Simulation summary

We ran HSE06 on MgB2O4 (R-3) and found that its theoretical least direct gap is 7.98 eV.
When monoclinic lanthanum selenite (Cc) is calculated with r2SCAN, the density is 5.08 g/cm³, the energy above competing phases is 5 meV/atom and the cohesive energy is 4.97 eV/atom.
When rhombohedral neodymium oxyfluoride (R-3m) is calculated with r2SCAN+rVV10 (remark: 4f moments left out), the net magnetic moment is 0.00 μB/atom.
When orthorhombic ordered W0.75Mo0.25AlB (Pmm2) is calculated with r2SCAN, the formation energy is -0.37 eV/atom.